First-principles data

1. AlGa3P2Bi2 [C2, #5]: mBEEF (remark: doubtful: it includes the strain energy of another functional's geometry) energy of mixing from Al2PBi and Ga2PBi in the I-42d structure 3.424 meV/atom